{"formula": "monoclinic zirconium(IV) oxide", "case": "N_O-Sr_Zr associate, charge +2, spin 1/2, on the O site with 3 Zr at a mean 2.09 Å, about C1 symmetry, nucleus: Sr with 7 O at 2.28 to 3.05 Å, part of the defect, 3.39 Å from the atom with the most spin", "xc": "PBEsol on HSE06 geometries", "CQ(⁸⁷Sr) [MHz]": 125, "spin density integrated over the atom's Voronoi cell [electrons]": 0.002}
{"formula": "HfZrO4 (hafnium zirconate)", "sg": "Pc, no. 7", "case": "Mg_Hf-Sr_Hf associate, polar orthorhombic phase, Hf and Zr in alternate (001) planes, charge -1, spin 1/2, about C1 symmetry, nucleus: Sr with 7 O at 2.32 to 2.49 Å, part of the defect, 3.2 Å from the atom with the most spin", "xc": "r2SCAN on HSE06 geometries", "remark": "this charge is never the stable one; the sign means little, as η is near 1", "CQ(⁸⁷Sr) [MHz]": -60.7}